Calculated properties

Crystal & Space group & Case & Method & Remark & Result & experimental value \\
\hline
rock-salt SrS(1 1 0) slab & Fm$\bar{3}$m & 8.4 Å thick layer & TASK & - & electron affinity (EA) 0.36 eV & - \\
CsScCdBr6 & P312 & neutral Br vacancy, 27-atom cell & SCAN+rVV10 & - & computed maximum gap around the Fermi energy 3.279 eV; computed E$_{gap}$ (HOMO-LUMO) 0.198 eV & - \\
AlB6N7 & C2 & - & PBEsol & - & computed maximum gap around the Fermi energy 3.820 eV; computed E$_{gap}$ (HOMO-LUMO) 3.820 eV & - \\
La$_{2}$Pd$_{6}$In & P$\bar{3}$m1 & - & PBEsol & - & C44 21.75 GPa; isotropic Poisson ratio (VRH) 0.364; aggregate compressional wave velocity V$_{P}$ 3.954 km/s; polycrystalline transverse sound velocity 1.831 km/s; Debye temperature from elastic constants 228.1 K & - \\
Rb$_{2}$ZrBr$_{6}$ & I4/m & neutral Ar interstitial (Ar$_{i}$), 36-site supercell & r2SCAN & - & maximum host-atom displacement Δr$_{max}$ 1.237 angstrom & - \\
chalcopyrite CuGaTe$_{2}$ & I$\bar{4}$2d & As on the Ga site (As$_{Ga}$), substituted fraction x = 1/8 & r2SCAN+D3(BJ) & - & energy of substitution 1.99 eV & - \\
Rb$_{2}$ScAgF$_{6}$ & R$\bar{3}$ & neutral Sc-on-Ag antisite (Sc$_{Ag}$), 40-site supercell & HSE06 & doubtful: the moment doesn't fit the electron count, so bands are partly filled on this k-mesh & computed maximum gap around the Fermi energy 4.239 eV; computed E$_{gap}$ (HOMO-LUMO) 0.000 eV; total spin magnetic moment of the cell 1 Bohr magnetons; maximum atom-resolved spin moment 0.691 Bohr magnetons & - \\
YHBrI & P$\bar{3}$m1 & 2D sheet, 1L & r2SCAN+D3(BJ) & - & orientationally averaged effective hole mass (harmonic average) 2.418 m_e & - \\
orthorhombic MgSiN$_{2}$ & Pna2$_{1}$ & Ni on the Si site (Ni$_{Si}$), substituted fraction x = 1/8 & HSE06 & - & computed maximum gap around the Fermi energy 2.510 eV; computed E$_{gap}$ (HOMO-LUMO) 1.182 eV; total spin magnetic moment of the cell 2 Bohr magnetons; maximum atom-resolved spin moment 1.416 Bohr magnetons & undoped MgSiN2 (Pna21): band gap = 5.6 eV (X-ray emission and absorption) \\
TiMo$_{2}$Al$_{2}$(1 0 0) slab & P4/mbm & 6.7 Å thick layer & PBEsol & - & electronic density of states near the Fermi level (within about 0.2 eV) 0.896 states/eV per atom & - \\
CrFCl2 & Immm & S substituting for Cl, 1 in 16 & r2SCAN & - & total spin magnetic moment of the cell 1 Bohr magnetons; maximum atom-resolved spin moment 2.525 Bohr magnetons & - \\
Cr$_{3}$WMo$_{2}$C$_{6}$ & P3m1 & neutral C-site vacancy (V$_{C}$) (site 4 of 6), 48-site supercell & r2SCAN & - & mean radial displacement of the defect's first coordination shell (positive outward) 0.033 angstrom; maximum host-atom displacement Δr$_{max}$ 0.076 angstrom & - \\
BaCa3Ge2 & Pmc21 & (010) surface, 9.0 Å film & r2SCAN & - & E$_{surf}$ 0.67 J m⁻² & - \\
CsCrSe2 & R-3m & - & MACE-MPA-0 (machine-learned potential) & - & C44 20.07 GPa; isotropic Poisson ratio (VRH) 0.247; aggregate compressional wave velocity V$_{P}$ 3.486 km/s; polycrystalline transverse sound velocity 2.021 km/s; Debye temperature from elastic constants 223.0 K & - \\
BaGaBO$_{3}$F$_{2}$ & P6$_{3}$/m & Sr on the Ba site (Sr$_{Ba}$), substituted fraction x = 1/6 & DD-r2SCANH & - & computed maximum gap around the Fermi energy 9.387 eV; computed E$_{gap}$ (HOMO-LUMO) 9.387 eV & - \\
In$_{2}$Al$_{2}$BAs$_{5}$ & R3m & - & r2SCAN+D3(BJ)-ATM & - & computed band gap E$_{g}$ 0.00 eV & - \\
Ga$_{2}$PBi(1 1 0) slab & I$\bar{4}$2d & 10.4 Å thick layer & HSE06 & - & computed E$_{g}$ (direct) 1.230 eV & - \\
GeSi$_{3}$C$_{3}$Sn & Amm2 & B on the C site (B$_{C}$) (4-fold site), substituted fraction x = 1/12 & HSE06 & - & energy of substitution -0.20 eV & - \\
VP$_{2}$O$_{7}$ & P2$_{1}$ & - & r2SCAN & - & maximum atom-resolved spin moment 0.872 Bohr magnetons & - \\
HfNi$_{3}$Zn$_{2}$ & P$\bar{3}$m1 & - & PBEsol & - & bulk modulus B 169 GPa & - \\
AlSiP3 & Pnma & (001) surface, 9.1 Å film & r2SCAN & - & average nearest-neighbor distance ⟨d$_{NN}$⟩ 2.237 angstrom; extent of the slab's atomic coordinates along the surface normal 7.664 angstrom; shortest interatomic distance 2.113 angstrom & - \\
RuB & - & (10-10) film, about 12 Å thick, with Ga for the outermost B & HSE06 & - & electronic density of states near the Fermi level (within about 0.2 eV) 0.279 states/eV per atom & - \\
Cs$_{2}$MoBr$_{6}$ & Fm$\bar{3}$m & S on the Br site (S$_{Br}$), substituted fraction x = 1/24 & r2SCAN+rVV10 & - & electronic density of states near the Fermi level (within about 0.4 eV) 0.249 states/eV per atom; spin polarization around the Fermi energy 99.07 %; total spin magnetic moment of the cell 7 Bohr magnetons; maximum atom-resolved spin moment 1.634 Bohr magnetons & - \\
Hf$_{2}$PtPdGe$_{2}$ & Cm & - & PBEsol & - & V/N 18.8 A^3/atom & - \\
MgNi$_{6}$As$_{3}$P & P$\bar{6}$m2 & - & PBEsol+DMFT & - & largest persistent d-electron local moment in the paramagnet 0.073 Bohr magnetons; max. d-shell μ$_{inst}$ 1.003 Bohr magnetons; quasiparticle mass enhancement factor m*/m$_{b}$ 1.271 & - \\
FeCoNiB$_{3}$ & Cm & neutral B-site vacancy (V$_{B}$) (site 4 of 6), 36-site supercell & N12 & doubtful & total spin magnetic moment of the cell 4.46 Bohr magnetons & - \\
CaAg$_{2}$S$_{2}$(11$\bar{2}$0) slab & P$\bar{3}$m1 & 8.3 Å thick layer & HISS & - & computed E$_{g}$ (direct) 2.376 eV & - \\
MnPt$_{4}$Ni$_{4}$ & I4/mmm & - & r2SCAN & - & V/N 13.2 A^3/atom & - \\
YPdZn$_{4}$ & F$\bar{4}$3m & Fe on the Pd site (Fe$_{Pd}$), substituted fraction x = 1/4 & HSE12s & - & electronic density of states near the Fermi level (within about 0.4 eV) 0.339 states/eV per atom; spin polarization around the Fermi energy 2.71 %; total spin magnetic moment of the cell 1.39 Bohr magnetons; maximum atom-resolved spin moment 3.368 Bohr magnetons & - \\
Mg2C & Fm-3m & Se substituting for Mg, 1 in 32 & HSE06 & - & computed maximum gap around the Fermi energy 1.147 eV; computed E$_{gap}$ (HOMO-LUMO) 1.147 eV & - \\
Au$_{4}$CuSn$_{3}$ & P$\bar{6}$m2 & - & TASK & - & electronic density of states near the Fermi level (within about 0.4 eV) 0.358 states/eV per atom & - \\
PdNi$_{5}$Te$_{6}$Se$_{2}$ & R3m & - & PBEsol & - & V/N 20.5 A^3/atom & - \\